Compound	Space group	Functional	Result
La$_4$YGa$_5$	P4/mmm	r2SCAN meta-GGA	electrons per atom (filled shells, Ga 4s) 1.2; band centre from the Fermi level (filled shells, Ga 4s) -5.95 eV; electrons per atom (filled shells, Ga 4p) 1.9; band centre from the Fermi level (filled shells, Ga 4p) -1.54 eV
Nb$_9$PdAs$_7$	P$\bar{6}$	r2SCAN meta-GGA	mean interband ε2 from 800 to 2500 nm 45
CaPtGe	Imm2	r2SCAN meta-GGA	reflectance (450 nm) 43 %; reflectance (550 nm) 59 %; reflectance (633 nm) 63 %; reflectance (650 nm) 62 %
HfNb$_2$Si	Cmcm	r2SCAN meta-GGA	states at Fermi level with spin-orbit coupling 0.77 per eV per atom; cohesive energy with spin-orbit coupling 6.35 eV/atom
TaNb$_2$MoCo$_2$	Fmm2	r2SCAN meta-GGA	field gradient Vzz (Ta) 6.83 ×10²¹ V/m²; field gradient's asymmetry (Ta) 1; quadrupole coupling size (Ta) 523 MHz; highest NQR line (Ta) 100 MHz; field gradient Vzz (Nb) 6.04 ×10²¹ V/m²; field gradient's asymmetry (Nb) 0.68
Sr2BeO3	Cmce	r2SCAN meta-GGA	nearest neighbours (Be–O) 1.63 Å; nearest neighbours (Sr–O) 2.48 Å
BaSn$_2$S$_3$	P2$_1$/m	r2SCAN+rVV10	elastic constant (C46) 2.1 GPa
TlDyTe$_2$	R$\bar{3}$m	r2SCAN+rVV10	mean electron mass 0.56 m_e
Sc$_3$Cu$_4$Sn$_4$	Immm	r2SCAN meta-GGA	states at the Fermi level 0.21 per eV per atom
TlMnPuCl6	P-31c	r2SCAN+U+rVV10	sizes of spin moments (with spin-orbit coupling, Mn) 4.49 μB; sizes of spin moments (with spin-orbit coupling, Pu) 4.54 μB; net spin moment (with spin-orbit coupling) 0.14 μB per formula unit
Ag$_3$PuBr$_7$	Cm	r2SCAN+rVV10	volume 31.1 Å³/atom
Rb$_2$AgF$_4$	I4/mmm	r2SCAN meta-GGA	volume 19.0 Å³/atom